Computed values

Formula	Symmetry	Theory	Result
TiCu4As2P2	I4/mmm	r2SCAN+rVV10	volume 14.9 Å³/atom
Nb4VSe8 (niobium vanadium selenide)	P63/mmc	r2SCAN+rVV10	energy of formation -1.10 eV/atom